| compound | symmetry | theory | remark | ΔH$_{mix}$ relative to Ir$_{4}$Ni (R$\bar{3}$m) and Pt$_{4}$Ni (R$\bar{3}$m) [meV atom⁻¹] |
|---|---|---|---|---|
| IrPt$_{7}$Ni$_{2}$ | Cm | r2SCAN | doubtful: it includes the strain energy of another functional's geometry | 33.49 |